Calculated properties

## ordered HgS₀.₇₅Se₀.₂₅ (space group I4/mmm, No. 139)
HSE06 results
lowest optical phonon at the zone centre (negative if imaginary): 35.60 cm⁻¹

## Cd₂Zn₂Se₃Te (space group Pm, No. 6), +6.75% shear strain between [001] and [010]
HSE06 results
lowest optical phonon at the zone centre (negative if imaginary): 37.85 cm⁻¹